| Compound | Space group | Functional | Result |
|---|---|---|---|
| 2-MnP4 | P-1, #2 | r2SCAN | P rms vibrational amplitude per axis at 0 K 4.2 pm; P rms vibrational amplitude per axis at 300 K 5.9 pm; Mn rms vibrational amplitude per axis at 0 K 3.4 pm; Mn rms vibrational amplitude per axis at 300 K 4.9 pm |
| cubic Mg2Si | Fm-3m, #225 | r2SCAN | Mg rms vibrational amplitude per axis at 0 K 6.0 pm; Mg rms vibrational amplitude per axis at 300 K 9.9 pm; Si rms vibrational amplitude per axis at 0 K 5.2 pm; Si rms vibrational amplitude per axis at 300 K 8.3 pm |
| Co3InSnS2 | R-3m | r2SCAN | S rms vibrational amplitude per axis at 0 K 4.5 pm; S rms vibrational amplitude per axis at 300 K 7.1 pm; Co rms vibrational amplitude per axis at 0 K 4.0 pm; Co rms vibrational amplitude per axis at 300 K 7.1 pm; In rms vibrational amplitude per axis at 0 K 3.8 pm; In rms vibrational amplitude per axis at 300 K 8.5 pm |
| wurtzite GaN | P63mc, #186 | r2SCAN | N rms vibrational amplitude per axis at 0 K 4.8 pm; N rms vibrational amplitude per axis at 300 K 6.2 pm; Ga rms vibrational amplitude per axis at 0 K 3.5 pm; Ga rms vibrational amplitude per axis at 300 K 5.8 pm |
| rhombohedral TeO3 | R-3c, #167 | r2SCAN | O rms vibrational amplitude per axis at 0 K 5.3 pm; O rms vibrational amplitude per axis at 300 K 7.3 pm; Te rms vibrational amplitude per axis at 0 K 2.6 pm; Te rms vibrational amplitude per axis at 300 K 4.7 pm |
| orthorhombic SnAg2GeS4 | Pmn21, #31 | r2SCAN | S rms vibrational amplitude per axis at 0 K 5.6 pm; S rms vibrational amplitude per axis at 300 K 12.5 pm; Ge rms vibrational amplitude per axis at 0 K 4.3 pm; Ge rms vibrational amplitude per axis at 300 K 10.8 pm; Ag rms vibrational amplitude per axis at 0 K 5.6 pm; Ag rms vibrational amplitude per axis at 300 K 17.5 pm |
| rhombohedral NbTaLi2O6 | R3, #146 | r2SCAN | Li rms vibrational amplitude per axis at 0 K 8.8 pm; Li rms vibrational amplitude per axis at 300 K 11.7 pm; O rms vibrational amplitude per axis at 0 K 5.5 pm; O rms vibrational amplitude per axis at 300 K 7.7 pm; Nb rms vibrational amplitude per axis at 0 K 3.2 pm; Nb rms vibrational amplitude per axis at 300 K 5.8 pm |
| Ag2CdSnSe2S2 | C2 | r2SCAN | Cd rms vibrational amplitude per axis at 0 K 5.0 pm; Cd rms vibrational amplitude per axis at 300 K 16.0 pm; Sn rms vibrational amplitude per axis at 0 K 4.1 pm; Sn rms vibrational amplitude per axis at 300 K 12.3 pm |
| Zn2SnSiAs4 | I-4 | r2SCAN | Si rms vibrational amplitude per axis at 0 K 4.8 pm; Si rms vibrational amplitude per axis at 300 K 8.6 pm; Zn rms vibrational amplitude per axis at 0 K 4.8 pm; Zn rms vibrational amplitude per axis at 300 K 10.7 pm; As rms vibrational amplitude per axis at 0 K 4.1 pm; As rms vibrational amplitude per axis at 300 K 8.9 pm |
| cubic BeTe | F-43m, #216 | r2SCAN | Be rms vibrational amplitude per axis at 0 K 6.9 pm; Be rms vibrational amplitude per axis at 300 K 10.1 pm; Te rms vibrational amplitude per axis at 0 K 3.6 pm; Te rms vibrational amplitude per axis at 300 K 8.4 pm |
| low-temperature argyrodite Cu8GeS6 | - | r2SCAN | S rms vibrational amplitude per axis at 0 K 5.2 pm; S rms vibrational amplitude per axis at 300 K 10.6 pm; Cu rms vibrational amplitude per axis at 0 K 5.9 pm; Cu rms vibrational amplitude per axis at 300 K 15.7 pm; Ge rms vibrational amplitude per axis at 0 K 4.0 pm; Ge rms vibrational amplitude per axis at 300 K 8.8 pm |
| monoclinic YOF | P21/c, #14 | r2SCAN | O rms vibrational amplitude per axis at 0 K 5.3 pm; O rms vibrational amplitude per axis at 300 K 7.7 pm; F rms vibrational amplitude per axis at 0 K 6.7 pm; F rms vibrational amplitude per axis at 300 K 12.0 pm; Y rms vibrational amplitude per axis at 0 K 3.4 pm; Y rms vibrational amplitude per axis at 300 K 6.6 pm |